compound & space group & case & theory & result \\
\hline
η-AuSn$_4$ & Ccce, no. 68 & - & PBEsol+D3(BJ) & D(E) averaged from about 0.2 eV below to about 0.2 eV above E$_F$ 0.445 states/eV per atom \\
BiCl3 & - & sheet & DFT (r2SCAN) & CBM effective mass 0.76 m0 \\
Ba3Zr2S7 & I4/mmm & - & DFT (PBE) & CBM effective mass 0.24 m0 \\
Sn$_4$Se$_5$S$_3$ & Cm, no. 8 & +2% biaxial strain in the (010) plane & DFT (r2SCAN) & longest center-to-vertex distance in the S coordination polyhedron 2.627 Å; ε$_⊥$ (normal to the (010) plane) -0.859 % \\